DFT results

Calculations on gaseous Ir(iPr-amd)(C2H4) (name: (N,N'-diisopropylacetamidinato)(ethylene)iridium) with ωB97M-V without VV10//ωB97X-D3(BJ) (remark: not checked against measurements) yield a mean static electronic polarizability of 26.7 Å³.